According to r2SCAN, lead at the gold position (next to 9 Au and 3 Sn) in zeta′-SnAu5 (sublattice concentration 1/20) (remark: doubtful) has a substitution energy of 0.2 eV.
At the r2SCAN level, ruthenium at the magnesium position (4-fold site) in magnesium orthosilicate (space group #36) (sublattice concentration 1/12) shows a substitution energy of 6.4 eV.
At the PBEsol+D3(BJ) level, aluminum at the boron position in Hg2CuBSe4 (space group #82) (sublattice concentration 1/5) (remark: doubtful: it includes the strain energy of another functional's geometry) shows a substitution energy of -1.6 eV.
At the rev-vdW-DF2 level, zirconium at the scandium position (6-fold site) in CoSc2SiGe (space group #12) (sublattice concentration 1/12) (remark: doubtful: it includes the strain energy of another functional's geometry) shows a substitution energy of 0.1 eV.
According to r2SCAN, zinc at the arsenic position in PtLaAs (space group #194) (sublattice concentration 1/12) has a substitution energy of 1.9 eV.
According to GAM, Pt substituting for Cu (next to 5 In and 9 Ni) in Ni5Cu3In4 (space group P3m1) (1 in 9) (remark: doubtful: it includes the strain energy of another functional's geometry) has a substitution energy of -0.6 eV.
At the HSE06+D3(BJ) level, P substituting for Se (site 4 of 4) in In3Ga5Te4Se4 (space group Pm) (1 in 8) (remark: doubtful: it includes the strain energy of another functional's geometry) shows a substitution energy of 1.7 eV.
According to LDA, nitrogen at the sulfur position (site 3 of 4) in Sn2Ti2S5Se3 (space group #8) (sublattice concentration 1/10) (remark: doubtful: it includes the strain energy of another functional's geometry) has a substitution energy of 1.5 eV.